Calculated properties

Task: estimate the transition-state theory on optB88-vdW//r2SCAN+rVV10 (no better than guessing on published processes) result for the initial uptake of (2,4-dimethylpentadienyl)(ethylcyclopentadienyl)ruthenium after the inhibitor aniline (100 Pa; a full layer wherever it stays) on bare Ru(0001) versus methylated amorphous SiO2 (a model of SiOCH), with 2.8 Si-CH3 and 1.4 OH per nm² (precursor at 10 Pa) (remark: r2SCAN+rVV10 missed its lab check on sticking probabilities; first steps on ideal surfaces, not a film's selectivity; one patch of a glass that a learned potential made; the limits are for a further step that takes 1 s or no time; the slab may have a lower form; this approach missed its lab check on selectivity; uptake on Ru(0001) may be too high; uptake on SiOCH is rough).
Answer: lower limit of log10 of the uptake-rate ratio Ru(0001)/SiOCH at 150 °C 7.4 and upper limit of log10(R_Ru(0001)/R_SiOCH) for uptake at 150 °C 8.9